WS2 in P63/mmc, +2% biaxial strain in the (0001) plane by PBE+D3(BJ) -> strain perpendicular to the (0001) plane -0.627 %